DFT results

We ran DFT-r2SCAN on GaPt2Mg2 (space group C2/m, no. 12) and found that its density of states within about 0.4 eV of the Fermi level is 0.303 states/eV per atom.
We ran OFR2 on AlAgSc (space group Amm2, no. 38) and found that its density of states within about 0.4 eV of the Fermi level is 0.661 states/eV per atom.
We ran LDA (VWN) on LaNi3Cu2 (space group P6/mmm) and found that its density of states within about 0.4 eV of the Fermi level is 0.672 states/eV per atom.
We ran MS2 on Zr4C3O (space group Pm-3m, no. 221) and found that its density of states within about 0.4 eV of the Fermi level is 0.255 states/eV per atom.
When SnAgCuY2 (space group Pm, no. 6) is calculated with GAM (remark: doubtful: it relaxed to a cell whose proportions differ from the given one's by over 8%), the density of states within about 0.4 eV of the Fermi level is 0.735 states/eV per atom and the energy of mixing from Y2Cu2Sn and Y2Ag2Sn in the Cmmm structure is 19.44 meV/atom.
When In2PdLa (space group Fm-3m, no. 225) is calculated with DFT-HSE06, the density of states within about 0.4 eV of the Fermi level is 0.385 states/eV per atom.
When MgFe2O3 (space group C2/m) is calculated with optB88-vdW (remark: not the ground state), the density of states within about 0.4 eV of the Fermi level is 0.566 states/eV per atom and the largest spin moment on one atom is 3.373 μB.
When PtNbTa2S8 (space group Pmm2, no. 25) is calculated with TM, the density of states within about 0.4 eV of the Fermi level is 0.530 states/eV per atom.
We ran HISS on TiZrTe6 (space group Pm, no. 6) and found that its density of states within about 0.4 eV of the Fermi level is 0.193 states/eV per atom.
We ran BEEF-vdW on FeTl3 (space group P42/mnm) and found that its density of states within about 0.4 eV of the Fermi level is 0.659 states/eV per atom, its spin polarisation near the Fermi level is -17.52 % and its largest spin moment on one atom is 2.664 μB.
We ran DFT-HSE06 on PbAuZr (space group P-6m2, no. 187) (constrained to the ZrAuGa lattice) and found that its density of states within about 0.4 eV of the Fermi level is 0.380 states/eV per atom.
We ran DFT (LDA) on Pd4In3Ca (space group Im-3m, no. 229) and found that its density of states within about 0.4 eV of the Fermi level is 0.411 states/eV per atom and its highest zone-centre vibration of the computed cell is 247.6 cm⁻¹.
When CrN (phase not stated) is measured, the ordered moment is 2.36 μB (for Cr, 4.2 K, low-temperature distorted phase, neutron diffraction). We ran DFT-r2SCAN on CrN (space group I4/mmm, no. 139) and found that its density of states within about 0.4 eV of the Fermi level is 0.139 states/eV per atom and its largest spin moment on one atom is 2.656 μB.
When Sn3In5Ni4 (space group P-43m, no. 215) is calculated with DFT-HSE06, the density of states within about 0.4 eV of the Fermi level is 0.268 states/eV per atom and the highest zone-centre vibration of the computed cell is 196.7 cm⁻¹.
When GeAs (space group C2/m, no. 12) is calculated with r2SCAN+D3(BJ), the density of states within about 0.4 eV of the Fermi level is 0.047 states/eV per atom.
When GaFe3Sb2 (space group P6/mmm, no. 191) is calculated with DFT (LDA), the density of states within about 0.4 eV of the Fermi level is 1.034 states/eV per atom and the largest spin moment on one atom is 1.652 μB.